First-principles data

We ran HSE06 on a substitutional cobalt impurity in diamond-cubic germanium in Fd-3m, cubic (at the measured lattice, charge -2, spin 3/2, about Td symmetry, nucleus: Ge with 4 Ge at 2.44 to 2.46 Å, 10.11 Å from the atom with the most spin, mean of 12 alike) (remark: the isotropic part lacks core polarization) and found that its isotropic ⁷³Ge hyperfine coupling a is -0.86 MHz and its axial ⁷³Ge hyperfine coupling b (A∥ = a + 2b) is -0.04 MHz.